Computed values

| formula | space group | case | functional | theoretical VBM–CBM gap [eV] | expt. |
|---|---|---|---|---|---|
| rutile ZnF₂ | P4₂/mnm, tetragonal | -1.5% [001] uniaxial strain | PBE | 3.55 | unstrained ZnF2 (P42/mnm): band gap 7.0 eV |
| Ca₂ZrSnO₆ | P4/mmm, tetragonal | using the Pb₂ZrSnO₆ cell parameters | LDA | 2.00 | - |
| AuSn₃ | I4/mmm, tetragonal | - | LDA | 0.00 | - |
| In₂Ga₆Se₅S₃ | P3m1, trigonal | - | GLLB-SC | 1.49 | - |
| Bi2S3 | R-3m | - | vdW-DF-cx | 0.68 | Bi2S3 (Pnma): band gap 1.3 eV (298 K) |
| AlTaO₄ | P2₁, monoclinic | - | PBEsol | 2.92 | - |
| InGaPSb | R3m, rhombohedral | +3% [112̄0] uniaxial strain | WC | 0.00 | - |
| GaAlPSb | P3m1 | +2% biaxial strain in the (0001) plane | PBEsol | 0.00 | - |